First-principles data

Formula, Space group, Theory, Remark, "E_mix (ref. KNbO3 and NaNbO3, both Pm-3m) [meV per atom]"
ordered K0.25Na0.75NbO3, #229, DFT (r2SCAN), doubtful: the cell and its end members may not have kept one structure, 1.113
ordered K0.75Na0.25NbO3, #229, DFT (PBEsol), doubtful: the cell and its end members may not have kept one structure, 0.760